Simulation summary

Within PET-OMAD-S (machine-learned potential), Pb4SnSe3Te2 (I4mm, no. 107) (+2% biaxial strain in the (001) plane, other dimensions held) is found to have an energy relative to the unstrained structure of 8.633 meV/atom and a half-trace of the in-plane stress tensor (compression negative) of 2.174 GPa.

Within DFT-PBEsol, Mn2Al3Ga3 (C222, no. 21) (+2.4% biaxial strain in the (001) plane, other dimensions held) (remark: doubtful) is found to have an energy relative to the unstrained structure of 12.62 meV/atom.

Within MACE-MPA-0 (machine-learned potential), VNi5Cu2 (I4/mmm, no. 139) (-1.2% biaxial strain in the (001) plane) is found to have an energy relative to the unstrained structure of 2.818 meV/atom and a half-trace of the in-plane stress tensor (compression negative) of -3.397 GPa.

Within MACE-MPA-0 (machine-learned potential), Ag6GeSO8 (I4_1/amd, no. 141) (+1.5% shear strain between [100] and [001]) is found to have an energy relative to the unstrained structure of 0.248 meV/atom and a shear component of the stress tensor of 0.362 GPa.

SnGeSe2 (R-3m) (+3% uniaxial strain along [11-20], other dimensions held) was studied in DFT-r2SCAN, where its energy relative to the unstrained structure equals 6.542 meV/atom and its uniaxial tensile stress (negative in compression) equals 2.882 GPa.

Within BEEF-vdW, A7 Sb (+3% shear strain between [11-20] and [0001]) is found to have an energy relative to the unstrained structure of 1.965 meV/atom and a shear component of the stress tensor of 0.627 GPa.

Within PET-OMat-S (machine-learned potential), TaVNi6 (Pmm2, no. 25) (+3.6% biaxial strain in the (010) plane) is found to have an energy relative to the unstrained structure of 35.16 meV/atom and a half-trace of the in-plane stress tensor (compression negative) of 12.90 GPa.

Ir7Ni (Fm-3m, no. 225) (-1.5% uniaxial strain along [110]) was studied in PET-OMat-S (machine-learned potential), where its energy relative to the unstrained structure equals 4.841 meV/atom and its uniaxial tensile stress (negative in compression) equals -7.464 GPa.

Within WC, LiAgCrO4 (I-4, no. 82) (+3.6% uniaxial strain along [001], other dimensions held) is found to have an energy relative to the unstrained structure of 2.978 meV/atom and a uniaxial tensile stress (negative in compression) of 2.154 GPa.

Within r2SCAN+rVV10, C12H4I4O2S4 (P-1, no. 2) (+1% biaxial strain in the (100) plane) is found to have an energy relative to the unstrained structure of 0.278 meV/atom and a half-trace of the in-plane stress tensor (compression negative) of 0.238 GPa.

Ti3Fe2Pd (P4/mmm, no. 123) (+3% biaxial strain in the (001) plane, other dimensions held) was studied in DFT-r2SCAN (remark: doubtful), where its energy relative to the unstrained structure equals 28.37 meV/atom.

Au2Pb (Fd-3m) (-1% biaxial strain in the (001) plane) was studied in DFT-r2SCAN, where its energy relative to the unstrained structure equals 1.660 meV/atom and its half-trace of the in-plane stress tensor (compression negative) equals -1.191 GPa.

Within PET-OMat-S (machine-learned potential), Lu6TaO12 (R-3, no. 148) (-3% biaxial strain in the (0001) plane) is found to have an energy relative to the unstrained structure of 25.05 meV/atom and a half-trace of the in-plane stress tensor (compression negative) of -10.96 GPa.

Ag3Cu5 (P2/m, no. 10) (+3% biaxial strain in the (001) plane, other dimensions held) was studied in DFT-PBEsol, where its energy relative to the unstrained structure equals 19.70 meV/atom and its half-trace of the in-plane stress tensor (compression negative) equals 7.457 GPa.

ZrHfSe2Te2 (P2/m, no. 10) (+3% uniaxial strain along [100]) was studied in rVV10, where its energy relative to the unstrained structure equals 2.728 meV/atom and its uniaxial tensile stress (negative in compression) equals 0.941 GPa.

AuCl3 (P2_1/c, no. 14) (-1% uniaxial strain along [100]) was studied in r2SCAN+D3(BJ), where its energy relative to the unstrained structure equals 0.217 meV/atom and its uniaxial tensile stress (negative in compression) equals -0.160 GPa.

Cr8Ir (I4/mmm) (+3% uniaxial strain along [001]) was studied in DFT-r2SCAN (remark: doubtful), where its energy relative to the unstrained structure equals 13.54 meV/atom.

Within DFT-PBEsol, Cu2CdIn2Se5 (Cm, no. 8) (-1.6% biaxial strain in the (001) plane) is found to have an energy relative to the unstrained structure of 2.682 meV/atom and a half-trace of the in-plane stress tensor (compression negative) of -1.092 GPa.

Within PET-MAD-S 1.6 (machine-learned potential), Ga3AlN4 (P3m1, no. 156) (-0.8% uniaxial strain along [0001]) is found to have an energy relative to the unstrained structure of 0.715 meV/atom and a uniaxial tensile stress (negative in compression) of -2.655 GPa.

Within GFN1-xTB (tight binding), Bi2Te3 (P-3m1, no. 164) (+1% biaxial strain in the (0001) plane) is found to have an energy relative to the unstrained structure of 0.856 meV/atom and a half-trace of the in-plane stress tensor (compression negative) of 0.445 GPa.

Within EAM (force field), TiMo4Al (C2/m) (-0.75% uniaxial strain along [001]) is found to have an energy relative to the unstrained structure of 0.623 meV/atom and a uniaxial tensile stress (negative in compression) of -1.648 GPa.

Within PET-OMAD-S+D3(BJ) (machine-learned potential), Ga5Al2As5Sb2 (R3m, no. 160) (+4.5% uniaxial strain along [0001], other dimensions held) is found to have an energy relative to the unstrained structure of 17.96 meV/atom and a uniaxial tensile stress (negative in compression) of 5.210 GPa.

Mg2C (Fm-3m, no. 225) (-1% uniaxial strain along [111]) was studied in DFT-r2SCAN, where its energy relative to the unstrained structure equals 0.676 meV/atom and its uniaxial tensile stress (negative in compression) equals -1.642 GPa.

cubic ScF3 (-3% uniaxial strain along [110]) was studied in DFT (LDA), where its energy relative to the unstrained structure equals 3.094 meV/atom and its uniaxial tensile stress (negative in compression) equals -1.907 GPa.

SrYMg4Pt2 (Amm2, no. 38) (-1% uniaxial strain along [100]) was studied in MACE-MPA-0 (machine-learned potential), where its energy relative to the unstrained structure equals 0.346 meV/atom and its uniaxial tensile stress (negative in compression) equals -0.482 GPa.

MnAl (Pm-3m, no. 221) (+0.8% biaxial strain in the (001) plane) was studied in DFT-r2SCAN (remark: doubtful), where its energy relative to the unstrained structure equals 0.646 meV/atom and its half-trace of the in-plane stress tensor (compression negative) equals 0.777 GPa.

Within MACE-MPA-0 (machine-learned potential), Ga4NP3 (P3m1, no. 156) (+2% uniaxial strain along [1-100]) is found to have an energy relative to the unstrained structure of 2.082 meV/atom and a uniaxial tensile stress (negative in compression) of 1.731 GPa.

Within SevenNet-0 (machine-learned potential), CaIr2In2 (I4/mmm, no. 139) (+1% uniaxial strain along [001]) is found to have an energy relative to the unstrained structure of 0.489 meV/atom and a uniaxial tensile stress (negative in compression) of 0.713 GPa.

Within DFT-HSE06, HfV3O6 (R-3) (-2.4% biaxial strain in the (0001) plane, other dimensions held) (remark: doubtful: two programs disagree under PBEsol) is found to have an energy relative to the unstrained structure of 16.65 meV/atom.

COTe (R3m, no. 160) (+2% uniaxial strain along [11-20], other dimensions held) was studied in optB88-vdW, where its energy relative to the unstrained structure equals 0.065 meV/atom and its uniaxial tensile stress (negative in compression) equals 0.207 GPa.

RuO2 (P4_2/mnm, no. 136) (+2.25% shear strain between [100] and [001]) was studied in MACE-MPA-0 (machine-learned potential), where its energy relative to the unstrained structure equals 1.432 meV/atom and its shear component of the stress tensor equals 1.868 GPa.

Ag5Pd3Al (Imm2) (+2.4% biaxial strain in the (010) plane, other dimensions held) was studied in EAM (force field), where its energy relative to the unstrained structure equals 14.50 meV/atom and its half-trace of the in-plane stress tensor (compression negative) equals 5.456 GPa.